DFT (PBE) run on Li₃SrAlTe₄ in P4̄3m, #215, under biaxial strain of -1% in the (001) plane finished: electron band mass = 0.31 m_e